Calculated properties

tetragonal MoO2 (001) covered by cubic C (100)
functional: r2SCAN+rVV10
remark: an idealized interface; this method failed its lab check
frozen-ion A/C of the interface: -0.4 m²/F
clamped-ion EOT penalty: -0.1 angstrom